Calculated properties

compound  space group  case  theory  remark  result
cubic LaHf  Pm-3m  -  HSE06  -  single-crystal elastic constant C11 28.60 GPa; single-crystal elastic constant C12 61.25 GPa; single-crystal elastic constant C44 42.19 GPa
tetragonal Ti8Re  I4/mmm  -  PET-OMat-S (machine-learned potential)  doubtful: the cell is unstable against strain in DFT  single-crystal elastic constant C11 -251.9 GPa; single-crystal elastic constant C12 479.5 GPa; single-crystal elastic constant C13 92.02 GPa; single-crystal elastic constant C33 159.8 GPa; single-crystal elastic constant C44 39.25 GPa
trigonal Mo3Co4Sn2  P-3m1  -  PET-OMat-S (machine-learned potential)  -  single-crystal elastic constant C11 262.5 GPa; single-crystal elastic constant C12 153.6 GPa; single-crystal elastic constant C13 120.0 GPa; single-crystal elastic constant C33 279.7 GPa; single-crystal elastic constant C44 23.20 GPa
hexagonal TaCu3Al2  P63/mmc  -  SevenNet-0 (machine-learned potential)  -  single-crystal elastic constant C11 149.6 GPa; single-crystal elastic constant C12 183.7 GPa; single-crystal elastic constant C13 107.4 GPa; single-crystal elastic constant C33 168.1 GPa; single-crystal elastic constant C44 0.46 GPa
hexagonal MnCo7  P-6m2  -  r2SCAN  doubtful  single-crystal elastic constant C11 148.7 GPa; single-crystal elastic constant C12 337.5 GPa; single-crystal elastic constant C13 105.8 GPa; single-crystal elastic constant C33 350.3 GPa; single-crystal elastic constant C44 45.89 GPa
cubic LiScPdNi  F-43m  keeping the MgScPdNi lattice  PET-OMat-S (machine-learned potential)  -  single-crystal elastic constant C11 62.71 GPa; single-crystal elastic constant C12 68.87 GPa; single-crystal elastic constant C44 30.94 GPa
cubic PtNiAl2  Fm-3m  -  SevenNet-0 (machine-learned potential)  -  single-crystal elastic constant C11 148.2 GPa; single-crystal elastic constant C12 153.7 GPa; single-crystal elastic constant C44 20.27 GPa
hexagonal BaHfSe3  P63/mmc  -  PET-OMat-S (machine-learned potential)  -  single-crystal elastic constant C11 67.97 GPa; single-crystal elastic constant C12 28.20 GPa; single-crystal elastic constant C13 13.16 GPa; single-crystal elastic constant C33 73.30 GPa; single-crystal elastic constant C44 -11.39 GPa
Ba2TlVO6  R-3  -  PBEsol  doubtful: the cell is unstable against strain in DFT  single-crystal elastic constant C11 141.1 GPa; single-crystal elastic constant C12 182.2 GPa; single-crystal elastic constant C13 102.9 GPa; single-crystal elastic constant C33 218.2 GPa; single-crystal elastic constant C44 32.69 GPa
body-centered cubic metallic lead  -  -  WC  doubtful: the cell is unstable against strain in DFT  single-crystal elastic constant C11 32.56 GPa; single-crystal elastic constant C12 54.39 GPa; single-crystal elastic constant C44 20.24 GPa
rhombohedral Sc2MoS  R-3m  -  PBEsol  doubtful: the cell is unstable against strain in DFT  single-crystal elastic constant C11 137.9 GPa; single-crystal elastic constant C12 98.13 GPa; single-crystal elastic constant C13 83.20 GPa; single-crystal elastic constant C33 166.1 GPa; single-crystal elastic constant C44 -7.77 GPa
tetragonal Rh2Pd2SbAs  P4mm  -  MACE-MPA-0 (machine-learned potential)  doubtful: the cell is unstable against strain in DFT  single-crystal elastic constant C11 167.7 GPa; single-crystal elastic constant C12 111.3 GPa; single-crystal elastic constant C13 103.8 GPa; single-crystal elastic constant C33 224.1 GPa; single-crystal elastic constant C44 -40.85 GPa
CsCuBr2I  I4/mmm  on the lattice of CsAgBr2I  GAM  -  single-crystal elastic constant C11 17.15 GPa; single-crystal elastic constant C12 7.88 GPa; single-crystal elastic constant C13 3.90 GPa; single-crystal elastic constant C33 20.75 GPa; single-crystal elastic constant C44 -1.62 GPa
rhombohedral AGSe  R-3m  -  r2SCAN  -  single-crystal elastic constant C11 82.83 GPa; single-crystal elastic constant C12 31.31 GPa; single-crystal elastic constant C13 30.91 GPa; single-crystal elastic constant C33 215.8 GPa; single-crystal elastic constant C44 0.18 GPa
AgAuSn  F-43m  -  PET-OMat-S (machine-learned potential)  -  single-crystal elastic constant C11 70.59 GPa; single-crystal elastic constant C12 69.22 GPa; single-crystal elastic constant C44 -3.91 GPa
tetragonal Ta4FeIr3  I4/mmm  -  SevenNet-0 (machine-learned potential)  -  single-crystal elastic constant C11 247.1 GPa; single-crystal elastic constant C12 182.8 GPa; single-crystal elastic constant C13 220.9 GPa; single-crystal elastic constant C33 329.9 GPa; single-crystal elastic constant C44 45.32 GPa